With HSE06@PBE, we obtain for an ultrathin sheet of Bi2SSeTe (space group R3m, no. 160) (3-layer slab) (remark: doubtful) an electron affinity (EA) of 4.44 eV.
Calculations on the (11-20) facet of Ga2AlB2P5 (space group R3m, no. 160) (t_film = 7.2 Å) with HSE06 yield an electron affinity (EA) of 4.10 eV.
With r2SCAN, we obtain for the (100) facet of ordered In0.8Ga0.2Bi (space group I-4m2, no. 119) (t_film = 7.2 Å) an electron affinity (EA) of 4.17 eV.
With PBEsol, we obtain for the (110) facet of zincblende copper(I) bromide (t_film = 11.8 Å) (remark: doubtful: the cells may differ in a second way, such as a distortion that only some of them made, so their differences needn't come from the stated change) an electron affinity (EA) of 4.05 eV.
Calculations on the (001) facet of ordered Mg0.5Zn0.5O (space group I4_1/amd, no. 141) (t_film = 10.6 Å) with r2SCAN+rVV10 yield an electron affinity (EA) of 2.72 eV.
With rev-vdW-DF2, we obtain for a sheet of CdP2SnS6 (space group R-3) (3 layers) an electron affinity (EA) of 4.27 eV.
With PBE+D3(BJ), we obtain for a sheet of In2SSe (remark: doubtful) an electron affinity (EA) of 4.73 eV.
Calculations on the (11-20) facet of ordered Cd0.5Zn0.5Se (space group R3m, no. 160) (t_film = 6.2 Å) with WC yield an electron affinity (EA) of 4.00 eV.
With HSE06+D3(BJ), we obtain for the (11-20) facet of ordered Ga0.6Al0.4P (space group R3m, no. 160) (t_film = 3.9 Å) an electron affinity (EA) of 3.50 eV.
Calculations on the (11-20) surface of ferroelectric LiTaO3 (space group R3c) (5.2 Å film) with vdW-DF yield an electron affinity (EA) of 2.56 eV.
With HSE06, we obtain for the (11-20) surface of Al2NP (space group R3m) (8.6 Å film) an electron affinity (EA) of 4.01 eV.
Calculations on the (100) facet of LaLuO3 (lanthanum lutetium oxide) (space group P2_1/m, no. 11) (t_film = 11.9 Å) with PBE+D4 yield an electron affinity (EA) of 1.86 eV.